Crystal, Symmetry, System, Method, Remark, Result
antiperovskite Co3AlC, -, -, TASK, -, density of states within about 0.2 eV of the Fermi level 0.475 states/eV per atom
Ba2Al2O5, C2/m, -, PET-OMAD-S (machine-learned potential), -, bulk modulus 109 GPa
L12 Fe3Ga, -, -1% (001) biaxial strain, HSE, -, calculated band gap 0.00 eV
ordered MgSb0.25As1.75, P1, -, GGA-PBEsol, -, shear modulus (Hill average) 15.34 GPa; Young's modulus (Hill average) 41.09 GPa; highest zone-centre vibration of the computed cell 305.9 cm⁻¹; energy of mixing from MgSb2 and MgAs2 in the Pna21 structure 7.168 meV/atom; Poisson's ratio (Hill average) 0.340; longitudinal speed of sound in a polycrystal 4.120 km/s
TiPd3Si8, Pm-3m, keeping the NiPd3Si8 lattice, SevenNet-0 (machine-learned potential), without LO-TO splitting, top optical phonon 285 cm-1
Ca6Pb2NF, Fm-3m, -, SevenNet-0 (machine-learned potential), -, volume 24.8 Å³/atom
InGa4P3Sb2, R3m, -1.5% biaxial strain in the (0001) plane, r²SCAN+D3(BJ)-ATM, -, volume 23.9 Å³/atom
zircon LuVO4, -, uniaxial strain ε = +1% along [110], HSE06+BSE, doubtful, binding energy of the lowest direct exciton 1.044 eV; refractive index at 589 nm with excitons 2.195